When orthorhombic GeHf₂O₈Zr [#25] is calculated with DFT (r2SCAN), the density is 4.669 g cm⁻³, the mean NN distance is 1.902 angstrom, the a-axis length is 3.923 angstrom, the lattice parameter b is 6.309 angstrom, the lattice parameter c is 9.324 angstrom and the average nearest-neighbor distance around Hf (CN = 5) is 2.011 angstrom.
When triclinic GeHfN₈Si₄ [#1] is calculated with GFN1-xTB (tight binding) (remark: doubtful), the hole conductivity effective mass (directional harmonic mean) is 3.346 mₑ.